Ti2Mo2N3 [I4/mmm, tetragonal] was studied in DFT-PBEsol, where its electronic DOS in a window of about ±0.2 eV centered on the Fermi energy equals 0.385 states/eV per atom, its Voigt–Reuss–Hill shear modulus equals 181.2 GPa, its aggregate Young's modulus Y (VRH) equals 454.2 GPa, its second-order elastic constant C11 equals 666.5 GPa, its second-order elastic constant C12 equals 101.6 GPa and its second-order elastic constant C13 equals 138.7 GPa. RhNiAl2 [Pmma] was studied in SevenNet-l3i5 (machine-learned potential) (remark: without LO-TO splitting), where its top zone-centre optical mode equals 358 1/cm.